Computed values

hexagonal MoRuP (P$\bar{6}$2m), (10$\bar{1}$0)-oriented surface, film thickness 21.0 Å by r2SCAN+rVV10 => work function Φ 4.12 eV
NbWGe2Si2 (Amm2), (010) surface, 4.7 Å film by GGA-PBEsol => work function Φ 4.52 eV
tetragonal PNbS$_{4}$ (I$\bar{4}$), (100)-oriented surface, film thickness 14.1 Å by HSE (remark: doubtful: the cells may differ in a second way, such as a distortion that only some of them made, so their differences needn't come from the stated change) => work function Φ 5.63 eV
monoclinic TiMoSi$_{4}$ (P2/c), (001)-oriented surface, film thickness 5.9 Å by r²SCAN => work function Φ 4.83 eV
Pd$_{3}$In, film, in (100) orientation,, ~8 Å thick ({110} of the parent tetragonal lattice) by GGA-PBEsol => work function Φ 4.75 eV
WC-type NbN, (11$\bar{2}$0)-oriented surface, film thickness 7.3 Å by r2SCAN+rVV10 => work function Φ 4.22 eV; vs experimental value: NbN (phase not stated): work function 3.92 eV
CaFe$_{2}$P$_{2}$, film, in (101) orientation,, with a thickness of about 7 Å by r²SCAN (remark: doubtful) => work function Φ 4.67 eV
NaAlSi, film, in (100) orientation,, ~8 Å thick, outermost Al replaced by Sn by GGA-PBEsol => work function Φ 3.65 eV